Calculated properties

formula  space group  system  functional  mean NN distance [Å]  geometric slab thickness excluding atomic radii [Å]  minimum interatomic distance [Å]
β-NaFeO2-type lithium selenoindate  -  (010)-oriented surface, t_film = 8.4 Å  r²SCAN  2.520  6.935  2.445
B2 CoFe  Pm-3m  (110) surface, 7.9 Å film  GGA-PBEsol  2.390  6.022  2.345